Computed values

At the ωB97X-D3(BJ) level, the gas-phase Mo(CO)5···Si(NH2)(OSiH3)3 prereaction complex leading to MoH(NHSi(OSiH3)3)(CO)5 (singlet; second reactant: a molecular model of an amino group on oxide; surface modeled: silicon oxynitride) shows a d(H–N) for the bond broken by the reaction of 1.01 Å, a H–N Mayer BO (bond cleaved in the reaction) of 0.91, a Mo-H internuclear distance for the bond formed in going from reactants to products of 2.83 Å, a Mo–H Mayer BO (bond made in the reaction) of 0.03, a Mo-N internuclear distance for the bond formed in going from reactants to products of 2.36 Å and a Mo–N Mayer BO (bond made in the reaction) of 0.34.
According to ωB97X-D3(BJ), the pre-reaction complex of the gas-phase reaction C6H5NH2 + SiF(OSiH3)3 → HF + Si(OSiH3)3(NHC6H5) (singlet; second reactant: a molecular model of a fluoride; surface modeled: silica) has a d(H–N) for the bond broken by the reaction of 1.01 Å, a H–N Mayer BO (bond cleaved in the reaction) of 0.96, a d(Si–F) for the bond broken by the reaction of 1.59 Å, a Si–F Mayer BO (bond cleaved in the reaction) of 1.14, a H-F internuclear distance for the bond formed in going from reactants to products of 2.39 Å and a H–F Mayer BO (bond made in the reaction) of 0.00.
According to ωB97X-D3(BJ), the transition state of the gas-phase reaction MoO2Br2 + SiH3NHSiH3 → MoO(N(SiH3)2)(OH)Br2 (singlet path; second reactant: a molecular model of an imide bridge; surface modeled: silicon nitride) has a length of the breaking H–N bond of 1.41 Å, a Mayer bond order of the breaking H–N bond of 0.28, a length of the developing molybdenum–nitrogen bond of 2.17 Å, a Mayer bond order of the forming Mo-N bond of 0.65, a length of the developing hydrogen–oxygen bond of 1.12 Å and a Mayer bond order of the forming H-O bond of 0.61.
According to ωB97X-D3(BJ), the gas-phase reaction CoCp(CO) + cyclo[NHSiH2NHSiH2] → CoH(cyclo[NSiH2NHSiH2])Cp(CO) (second reactant: a molecular model of a silazane ring of two Si; surface modeled: silicon nitride) (remark: a structure keeps a stray imaginary mode) has a r(H-N) for the reacting bond of reactant 2 of 1.00 Å and a Mayer bond order of the reacting H-N bond in the second reactant of 0.96.
At the ωB97X-D3(BJ) level, the reactant complex of the gas-phase reaction MoO2Br2 + Si(NH2)4 → MoO(NHSi(NH2)3)(OH)Br2 (singlet; second reactant: a molecular model of an amino group; surface modeled: silicon nitride) shows a d(H–N) for the bond broken by the reaction of 1.01 Å, a H–N Mayer BO (bond cleaved in the reaction) of 0.92, a Mo-N internuclear distance for the bond formed in going from reactants to products of 2.39 Å, a Mo–N Mayer BO (bond made in the reaction) of 0.34, a H-O internuclear distance for the bond formed in going from reactants to products of 3.14 Å and a H–O Mayer BO (bond made in the reaction) of 0.00.
According to ωB97X-D3(BJ), vapor-phase N2H4 addition to WOCl4 producing W(NH2NH)(OH)Cl4 has a r_H–N (broken bond, product geometry) of 4.15 Å, a H–N Mayer bond order in the product (broken bond) of 0.00, a length of the newly formed W–N bond in the product of 2.01 Å, a MBO of the newly formed W–N bond in the product of 1.57, a length of the newly formed H–O bond in the product of 0.97 Å and a MBO of the newly formed H–O bond in the product of 0.92.
At the ωB97X-D3(BJ) level, the transition state of the gas-phase silylation Al(N(CH3)2)3 + SiH4 → Al(N(CH3)2)2(SiH3) + HN(CH3)2 (singlet path) shows a length of the developing hydrogen–nitrogen bond of 1.40 Å and a Mayer bond order of the forming H-N bond of 0.29.
At the ωB97X-D3(BJ) level, the transition state of the gas-phase reaction Ti(N(CH3)2)4 + Si(NH2)4 → Ti(NHSi(NH2)3)(N(CH3)2)3 + HN(CH3)2 (singlet path; second reactant: a molecular model of an amino group; surface modeled: silicon nitride) (remark: another of the model's groups binds in the highest saddle, which may lie too low) shows a length of the developing hydrogen–nitrogen bond of 1.36 Å and a Mayer bond order of the forming H-N bond of 0.37.
According to ωB97X-D3(BJ), the gas-phase reaction NH3 + cyclo[CH2SiH2CH2SiH2] → CH3SiH2CH2SiH2NH2 (second reactant: a molecular model of a carbosilane ring of two Si; surface modeled: a low-k organosilicate) has a distance between the H and N atoms of the reacting bond in the first reactant of 1.01 Å, a MBO of the reacting H–N bond in reactant 1 of 1.00, a r(Si-C) for the reacting bond of reactant 2 of 1.89 Å, a Mayer bond order of the reacting Si-C bond in the second reactant of 1.03 and a Hirshfeld charge of the reacting Si atom in the second reactant of 0.34 e.
At the ωB97X-D3(BJ) level, the transition state of the gas-phase reaction Ru(cyclo[CHCHCHCHN])(EtCp) + Si(OH)(NH2)3 → Ru(OSi(NH2)3)(EtCp) + cyclo[CHCHCHCHNH] (singlet path; second reactant: a molecular model of a silanol on nitride; surface modeled: silicon nitride) (remark: another of the model's groups binds in the highest saddle, which may lie too low) shows a length of the developing hydrogen–nitrogen bond of 1.30 Å and a Mayer bond order of the forming H-N bond of 0.42.
According to ωB97X-D3(BJ), the transition state of the gas-phase protolysis SiH3N(CH3)2 + HI → SiH3I + HN(CH3)2 (singlet path, step 2 of 2) has a H-N internuclear distance for the bond formed in going from reactants to products of 1.02 Å and a H–N Mayer BO (bond made in the reaction) of 0.91.
At the ωB97X-D3(BJ) level, the product complex of the gas-phase silylation Ta(N(CH3)2)5 + SiH4 → Ta(N(CH3)2)4(SiH3) + HN(CH3)2 (singlet) shows a H-N internuclear distance for the bond formed in going from reactants to products of 1.02 Å and a H–N Mayer BO (bond made in the reaction) of 0.91.
At the ωB97X-D3(BJ) level, the product complex of the gas-phase reaction Hf(N(CH3)2)3Cp + HOSiH2OSiH2OH → Hf(OSiH2OSiH2OH)(N(CH3)2)2Cp + HN(CH3)2 (singlet; second reactant: a molecular model of a pair of neighbouring silanols; surface modeled: silica) shows a H-N internuclear distance for the bond formed in going from reactants to products of 1.02 Å and a H–N Mayer BO (bond made in the reaction) of 0.95.
At the ωB97X-D3(BJ) level, the gas-phase reaction MoO2Br2 + cyclo[NHSiH2NHSiH2] → MoO2(cyclo[NSiH2NHSiH2])Br + HBr (second reactant: a molecular model of a silazane ring of two Si; surface modeled: silicon nitride) (remark: a structure keeps a stray imaginary mode) shows a r(H-N) for the reacting bond of reactant 2 of 1.00 Å and a Mayer bond order of the reacting H-N bond in the second reactant of 0.96.
According to ωB97X-D3(BJ), the transition state of the gas-phase reaction Ti(N(CH3)2)4 + cyclo[NHSiH2NHSiH2] → Ti(cyclo[NSiH2NHSiH2])(N(CH3)2)3 + HN(CH3)2 (singlet path; second reactant: a molecular model of a silazane ring of two Si; surface modeled: silicon nitride) has a length of the developing hydrogen–nitrogen bond of 1.36 Å and a Mayer bond order of the forming H-N bond of 0.36.
According to ωB97X-D3(BJ), the gas-phase reaction Hf(CH3O)(MeCp)2(CH3) + cyclo[NHSiH2NHSiH2] → Hf(cyclo[NSiH2NHSiH2])(CH3O)(MeCp)2 + CH4 (second reactant: a molecular model of a silazane ring of two Si; surface modeled: silicon nitride) (remark: a structure keeps a stray imaginary mode) has a r(H-N) for the reacting bond of reactant 2 of 1.00 Å and a Mayer bond order of the reacting H-N bond in the second reactant of 0.96.